Calculated properties

Task: estimate the mBEEF result for ordered SnTe0.25Se0.75 (Pm-3m) (remark: doubtful: the cell and its end members may not have kept one structure).
Answer: energy of mixing from SnTe and SnSe in the Fm-3m structure 23.03 meV/atom